Simulation summary

single Br atom inserted into amorphous Ta₂N, gas-phase Br₂ in equilibrium with the half-filled most stable site, ideal-gas approximation, mean over simulation cells by PBEsol on rescaled r2SCAN geometries (remark: not checked against measurements; a cell of the glass isn't fully settled; a most stable site has a host atom moved to another place, and a lower one may have been missed; a site's energy may be too low, if the glass itself settled; a learned potential made the glass) => common logarithm of the gas pressure p (bar) at 25 °C 10.3, common logarithm of the gas pressure p (bar) at 100 °C 10.2, common logarithm of the gas pressure p (bar) at 400 °C 9.7
single H atom inserted into amorphous Ru₈₀P₂₀, gas-phase H₂ in equilibrium with the half-filled most stable site, ideal-gas approximation, mean over simulation cells by RPBE on rescaled r2SCAN geometries (remark: the same calculation in r2SCAN missed its lab check on diffusion barriers; a learned potential made the glass) => common logarithm of the gas pressure p (bar) at 25 °C 10.8, common logarithm of the gas pressure p (bar) at 100 °C 10.0, common logarithm of the gas pressure p (bar) at 400 °C 8.5